Computed values

MACE-MPA-0 (machine-learned potential) predicts that trigonal GeC (germanium carbide) (space group P3m1) (ε_biax = -4.5% in the (0001) plane) (remark: without LO-TO splitting) has a highest optical phonon frequency at Γ of 726 cm-1.
MACE-MPA-0 (machine-learned potential) gives hexagonal MoMnZnAl9 (space group P-6m2) (remark: without LO-TO splitting) a highest optical phonon frequency at Γ of 302 cm-1.
MACE-MPA-0 (machine-learned potential) gives cubic Pb2NbSnO6 (space group Fm-3m) (remark: without LO-TO splitting) a highest optical phonon frequency at Γ of 579 cm-1.
r2SCAN+D3(BJ) gives rhombohedral InTe (indium monotelluride) (space group R3m) (at the lattice parameters of InSe) (remark: without LO-TO splitting) a highest optical phonon frequency at Γ of 240 cm-1.
MACE-MPA-0 (machine-learned potential) predicts that Ir4SiGe3 (space group Cm) (remark: without LO-TO splitting) has a highest optical phonon frequency at Γ of 406 cm-1.
SevenNet-l3i5 (machine-learned potential) predicts that Pt2Au (space group P-3m1) (remark: without LO-TO splitting) has a highest optical phonon frequency at Γ of 124 cm-1.
Stillinger-Weber (force field) gives rhombohedral Cd2SeTe (space group R3m) (ε_biax = -1.5% in the (0001) plane) (remark: without LO-TO splitting) a highest optical phonon frequency at Γ of 246 cm-1.
r²SCAN predicts that tetragonal Si3Sn (space group P-4m2) ((001) biaxial strain, ε∥ = +1.6%, ε⊥ = 0) (remark: without LO-TO splitting) has a highest optical phonon frequency at Γ of 440 cm-1.